First-principles data

an isolated GaN(10-10) slab of 6 cation planes built from the P6_3mc wurtzite phase (unterminated 2×1 slab cell, 33 Å², 1 In replacing Ga, dopants in the middle of the slab) was studied in one-shot HSE06 on r²SCAN+rVV10 orbitals and geometries (remark: not checked against measurements), where its solution energy (taking up wurtzite InN and giving off wurtzite GaN) equals 0.360 eV per In. an unsupported 6-cation-layer HfO2 (001) slab cleaved from the monoclinic P21/c phase (unpassivated slab, 2×1 in-plane supercell, 2 In in place of Hf and 1 missing O per 53 Å², dopants in the second cation plane) was studied in PBEsol on r²SCAN+rVV10 geometries (remark: not checked against measurements), where its solution energy (taking up bixbyite In2O3 and giving off monoclinic HfO2) equals 0.876 eV per In and its change on doping in the vacuum-level step (face near the dopants minus far face) equals 0.34 eV. Within r²SCAN on r²SCAN+rVV10 geometries, an unsupported 6-cation-layer Hf0.5Zr0.5O2 (-111) slab cleaved from the monoclinic P21/c phase (Hf and Zr on alternating planes, bare faces, 2 In_Hf + 1 V_O in each 44 Å² cell, dopants at the film centre) (remark: not checked against measurements) is found to have a solution energy (taking up bixbyite In2O3 and giving off monoclinic HfO2) of 1.004 eV per In and a magnitude of the change on doping in the vacuum-level step of 0.13 eV.